{"formula": "Si vacancy near the nitrided SiO2/4H-SiC interfaces on both polar faces", "case": "6.4 Å into the 4H-SiC from interface 2, the C face, (000-1), of 4H-SiC against nitrided SiO2, at a site bonded to 4 C", "xc": "HSE06", "remark": "one site in one model; this method missed its lab check", "effective correlation energy U for defect charge q = -2 [eV]": 0.35, "effective correlation energy U for defect charge q = -3 [eV]": 0.45}
{"formula": "the aqueous oxidation of the Ge-Si bond of Ge(SiH3)2(OH)-SiH3 (a cluster model of SiGe) by H2O2 with HF", "case": "3 further explicit waters, etchant at 1 mol/L, its parts already together, multistep oxidation", "xc": "r2SCAN-D4/SMD//B3LYP-D4", "remark": "this method missed its lab check; ωB97M-V's barriers for Ge and SiGe are far above those from measured etch rates", "ΔG‡(25 °C, largest rise from reactants or any earlier minimum) [kJ/mol]": 66.3, "common logarithm of the transition-state theory (TST) rate per bond per second with 1 molar pre-associated etchant at 25 °C": 1.2}
{"formula": "loss of one H atom from adsorbed CNC(CH3)NC to the Ni(111) surface, leaving CNC(CH2)NC* and H*", "xc": "harmonic transition-state theory on r2SCAN+rVV10//rev-vdW-DF2", "remark": "the same calculation in rev-vdW-DF2 missed its lab check on barriers", "decadic logarithm of the forward rate coefficient in s⁻¹ at 200 °C": -4.7, "decadic logarithm of the forward rate coefficient in s⁻¹ at 300 °C": -1.7, "decadic logarithm of the forward rate coefficient in s⁻¹ at 400 °C": 0.4, "log10 kb (s⁻¹ per site, unit coverages) at 300 °C": 3.1}
{"formula": "reaction Mo(CH3NCH2)* → Mo* + CH3NCH2* on Mo/Si-terminated tetragonal MoSi2(110)", "xc": "optB88-vdW//rev-vdW-DF2", "remark": "this method puts whole depositions too far uphill", "reaction energy relative to isolated adsorbed species, without coadsorbate interactions [eV]": -0.02}
{"formula": "ordered Hf0.5Zr0.5O2", "sg": "Pc", "case": "Ta_Hf–H_i center, polar orthorhombic phase, Hf and Zr in alternate (001) planes, charge +1, spin 1/2, about C1 symmetry, nucleus: O with 1 Ta at 2.05 Å, 1 Zr at 2.15 Å, 1 Hf at 2.17 Å and 1 H at 2.18 Å, 2.05 Å from the atom with the most spin", "xc": "HSE06", "remark": "this charge is never the stable one", "¹⁷O principal hyperfine coupling constant (smallest in magnitude) [MHz]": -4.06, "¹⁷O A-tensor eigenvalue of intermediate magnitude [MHz]": 7.51, "principal component of A(¹⁷O) with the largest absolute value [MHz]": 8.72, "core-polarisation term of the isotropic ¹⁷O HFCC [MHz]": 1.10}
{"formula": "Si(111) fully capped with H on top Si sites, 7.8 nm⁻² of which have been exchanged for Cl", "case": "one impact of a neutral 50 eV Ar atom, along the normal, straight-in line passing 1.72 Å from Cl (z = +2.1 Å) and 1.72 Å from Si (z = 0), z from the top, slab at 0 K, depth convention positive below the host's highest atom", "xc": "r2SCAN molecular dynamics", "remark": "one trajectory, not a mean", "projectile's kinetic energy 27.2 fs into the simulation [eV]": 39.63, "projectile's kinetic energy 31.9 fs into the simulation [eV]": 38.14, "projectile's kinetic energy 61.5 fs into the simulation [eV]": 13.56, "projectile's kinetic energy 161.5 fs into the simulation [eV]": 1.53, "projectile's kinetic energy 368.5 fs into the simulation [eV]": 0.23, "projectile's kinetic energy 614.5 fs into the simulation [eV]": 0.50}
{"formula": "chlorine-passivated Si0.5Ge0.5(100)-2×1 surface (one Cl on each dimer atom)", "case": "F atom (bonded to Ge of the surface) of reacted NF3 (split into FN (on Ge and Si), F (on Si) and F (on Ge)), at a coverage of 0.82/nm²", "xc": "r2SCAN ΔSCF on r2SCAN+rVV10 geometries", "remark": "one random arrangement of the alloy; other products may be lower", "binding energy Eb of the fluorine 1s level with respect to the vacuum level of the surface without adsorbates (calibrated to one measured line) [eV]": 690.00}
{"formula": "a-GaZnO (Ga:Zn = 2:1)", "case": "O atom (of a hydroxyl; neighbours Ga at 1.84 Å (which has 4 O), Zn at 1.89 Å (4 O); H at 0.987 Å; 0.99 Å from the defect) at interstitial H (charge +1; as a hydroxyl; nearest metals Zn at 2.4 Å, Ga at 2.5 Å, Ga at 2.8 Å, Ga at 2.8 Å and Ga at 2.9 Å)", "xc": "LAK ΔSCF on r2SCAN geometries", "remark": "a learned potential made the glass; includes a lasting rearrangement of the glass; without the cell's charged background, about 0.2 eV higher per unit of positive charge", "O 1s chemical shift in binding energy, referenced to the average of all O sites in the defect-free film [eV]": 1.54}